We ran r2SCAN on BaSi2O5 [C2/c] and found that its stiffness matrix element C46 is -0.7 GPa.